Simulation summary

[ωB97M-V/SMD//B3LYP-D4] first transition state in the aqueous cleavage of the Si-O bond of Si(OH)3-OSi(OH)3 (a cluster model of SiO2) by acid hydrolysis with H3O⁺, no further explicit waters, etchant at 1 mol/L, associative path; at this point: Si-O forms: WBI of the Si–O bond to the leaving group = 0.50, IAO partial charge of the central Si = 1.98 e, net atomic charge of the leaving O from IAO population analysis = -0.81 e, Wiberg bond order of the Si–O bond being formed = 0.05
[r2SCAN + a Boltzmann size-effect model] half-Heusler SnAuMg, orientation-averaged, single crystal, diffuse surface scattering (p = 0) (remark: not checked against measurements; its bulk resistivity comes from a calculation that missed its lab check): 295 K resistivity of a square nanowire, 5 nm × 5 nm cross-section = 30.6 μΩ-cm, 295 K resistivity of a square nanowire, 10 nm × 10 nm cross-section = 19.0 μΩ-cm, 295 K resistivity of a square nanowire, 20 nm × 20 nm cross-section = 13.0 μΩ-cm, 295 K resistivity of a square nanowire, 50 nm × 50 nm cross-section = 9.46 μΩ-cm
[r2SCAN+rVV10] amorphous SiO2 with 1.4 free OH per nm², ligand transfer O* + CCl4 → O-CCl3* + Cl*, which hands Cl to a top Si atom (originally bonded to 4 O), surface area of 1.45 nm² per cell (remark: one patch of a glass that a learned potential made; the site is in a strained three-membered ring; the surface is metastable, as it has a lower form): zero-point correction to the adsorption energy before reaction = 0.02 eV, reaction ZPE change, ΔZPE_rxn (product minus separated reactants) = 0.06 eV
[ωB97M-V/SMD//B3LYP-D4] H3O⁺-promoted hydrolysis of the Si–N bond of the Si3N4 model cluster Si(NH2)2F-NHSiH3 in water, extra explicit waters: 4, etchant: 1 M, mechanism: associative (remark: this method missed its lab check): Gibbs free energy of the product complex relative to the separated reactants at 25 °C = -103.4 kJ mol⁻¹
[r2SCAN+rVV10] a free-standing (-111) film of 8 cation layers cut from monoclinic (P21/c) HfO2, in-plane lattice relaxed, with areas as cut, bare (remark: not checked against measurements; the k-mesh can miss a band edge): average ionization potential of the two surfaces = 6.88 eV, mean electron affinity of the two faces = 2.75 eV, computed energy gap (counting any surface states) = 4.1 eV
[HSE06 on r2SCAN+rVV10 geometries] cubic zinc-blende Ga0.75Sc0.25N with 4.17% of the cations substituted by Gd, 0 GPa, Ga34Sc12Gd2N48 quasirandom supercell, single configuration (remark: not checked against measurements; 4f levels left out): E_VBM − E_VBM(wurtzite), aligned at the anions = -0.08 eV, conduction-band offset relative to the wurtzite phase, aligned at the anions = -0.21 eV
[LC-ωPBE-D3(BJ)/SMD//B3LYP-D4 with no outer waters and a literature proton hydration energy] formation of [GeCl4] and H2O from [GeCl3(OH)], Cl⁻ and H⁺ in aqueous solution (remark: not checked against measurements, and ωB97M-V/SMD's mean absolute error on binding constants is 8.1 log units): decadic logarithm of K_eq at 25 °C = 3.3
[CCSD(T)//ωB97X-D3(BJ)] HfH3(SH) → HfH2(SH) + H (gas phase) (remark: not checked against measurements): D_0 = 3.35 eV